Computed values

AMSET (on r2SCAN's bands) predicts that OsSbS (space group P2_1/c, monoclinic) has a mobility of electrons in the photodiode of 17.4 cm²/(V s) and a mobility of holes in the photodiode of 46.7 cm²/(V s).
AMSET (on r2SCAN's bands) gives ordered MgSe0.8S0.2 (space group Immm, orthorhombic) a mobility of electrons in the photodiode of 74.8 cm²/(V s) and a mobility of holes in the photodiode of 18.1 cm²/(V s).
AMSET (on r2SCAN's bands) gives AuAsS (space group Pca2_1, orthorhombic) a mobility of electrons in the photodiode of 292.5 cm²/(V s) and a mobility of holes in the photodiode of 106.6 cm²/(V s).
AMSET (on r2SCAN's bands) gives YAlSe3 (space group Pnma, orthorhombic) (wavelength: 193, thickness: 2000, diameter: 80, bias: 5, gap: HSE06, bands: semilocal) a mobility of electrons in the photodiode of 43.1 cm²/(V s) and a mobility of holes in the photodiode of 26.8 cm²/(V s).
AMSET (on r2SCAN's bands) predicts that Sr3Ga2N4 (space group Pnna, orthorhombic) (wavelength: 405, thickness: 2000, diameter: 50, bias: 3, gap: HSE06, bands: semilocal) has a mobility of electrons in the photodiode of 69.6 cm²/(V s) and a mobility of holes in the photodiode of 1.4 cm²/(V s).
AMSET (on r2SCAN's bands) gives HP-Bi2O3 (space group P31c, trigonal) a mobility of electrons in the photodiode of 65.2 cm²/(V s) and a mobility of holes in the photodiode of 6.1 cm²/(V s).
AMSET (on r2SCAN's bands) predicts that Na2ZnSi3O8 (space group P21) has a mobility of electrons in the photodiode of 20.9 cm²/(V s) and a mobility of holes in the photodiode of 0.9 cm²/(V s).
AMSET (on HSE06's bands) gives SiTe (space group Cmc2_1, orthorhombic) a mobility of electrons in the photodiode of 246.5 cm²/(V s) and a mobility of holes in the photodiode of 64.1 cm²/(V s).